Calculations on tetragonal intermetallic HfRuPtGa [No. 119] with r²SCAN yield a first-neighbor distance r(Hf–Pt) of 2.75 angstrom, a first-neighbor distance r(Hf–Ru) of 2.75 angstrom and a first-neighbor distance r(Ru–Ga) of 2.75 angstrom.

Calculations on Y2Sc [R3m] with r²SCAN yield a first-neighbor distance r(Y–Sc) of 3.41 angstrom.

Calculations on CaSn3O(PO4)3 [P21/m] with r²SCAN yield a first-neighbor distance r(P–O) of 1.49 angstrom, a first-neighbor distance r(Sn–O) of 1.98 angstrom and a first-neighbor distance r(Ca–O) of 2.27 angstrom.

With r²SCAN+rVV10, we obtain for rhombohedral Ba$_2$BiAt [No. 166] a first-neighbor distance r(Ba–Bi) of 3.47 angstrom and a first-neighbor distance r(Ba–At) of 3.79 angstrom.

Calculations on monoclinic intermetallic PdAu$_8$Zn$_2$ [No. 12] with r²SCAN yield a first-neighbor distance r(Au–Zn) of 2.73 angstrom and a first-neighbor distance r(Pd–Au) of 2.80 angstrom.

With r²SCAN+rVV10, we obtain for K₃Sc₃USe₈ [R3̄m] a first-neighbor distance r(Sc–Se) of 2.72 angstrom, a first-neighbor distance r(U–Se) of 2.83 angstrom and a first-neighbor distance r(K–Se) of 3.26 angstrom.

Calculations on tetragonal intermetallic Ag$_{12}$GaSn$_3$ [No. 123] with r²SCAN yield a nearest-neighbour Ag–Ag distance of 2.86 angstrom, a first-neighbor distance r(Ag–Ga) of 2.86 angstrom and a first-neighbor distance r(Ag–Sn) of 2.97 angstrom.

Calculations on hexagonal intermetallic Gd$_7$Rh$_3$ [No. 186] with r²SCAN yield a first-neighbor distance r(Gd–Rh) of 2.80 angstrom.